{"formula": "Ba10Cl3I9Te8", "sg": "P4", "xc": "r2SCAN+rVV10 with independent particles and HSE06's gap, at long wavelengths", "static birefringence Δn (IPA)": 0.510, "zero-frequency IPA refractive index n(0)": 2.55}
{"formula": "LiS2Sb", "sg": "C2/c", "xc": "r2SCAN+rVV10 with independent particles and HSE06's gap, at long wavelengths", "static birefringence Δn (IPA)": 0.478, "zero-frequency IPA refractive index n(0)": 3.29}
{"formula": "HgIn2Se2", "sg": "P-3m1", "xc": "r2SCAN+rVV10 with independent particles and HSE06's gap, at long wavelengths", "static birefringence Δn (IPA)": 0.320, "zero-frequency IPA refractive index n(0)": 2.89}
{"formula": "Cl3FSi2", "sg": "Cm", "xc": "r2SCAN+rVV10 with independent particles and HSE06's gap, at long wavelengths", "static birefringence Δn (IPA)": 0.249, "zero-frequency IPA refractive index n(0)": 1.82}
{"formula": "tin(II) tungstate", "sg": "I41/a", "xc": "r2SCAN with independent particles and HSE06's gap, at long wavelengths", "static birefringence Δn (IPA)": 0.118, "zero-frequency IPA refractive index n(0)": 2.33}
{"formula": "Ba3CaMoO7", "sg": "P21", "xc": "r2SCAN with independent particles and HSE06's gap, at long wavelengths", "static birefringence Δn (IPA)": 0.021, "zero-frequency IPA refractive index n(0)": 2.07}
{"formula": "BiSBr", "sg": "Pnma", "xc": "r2SCAN+rVV10 with independent particles and r2SCAN+rVV10's gap, at long wavelengths", "static birefringence Δn (IPA)": 0.155, "zero-frequency IPA refractive index n(0)": 2.96}
{"formula": "Ge2S3", "sg": "Cmcm", "xc": "r2SCAN+rVV10 with independent particles and HSE06's gap, at long wavelengths", "static birefringence Δn (IPA)": 0.040, "zero-frequency IPA refractive index n(0)": 2.40, "measured": "Ge2S3 (amorphous): refractive index 2.3 (glass)"}